Rh6 Ta1 Ti1 in Fm-3m by PBEsol -> heat of formation -0.63 eV atom⁻¹